Calculated properties

SCAN predicts that Ge2Sb4SeTe7 (Pm) has a computed gap between filled and empty levels of 0.184 eV.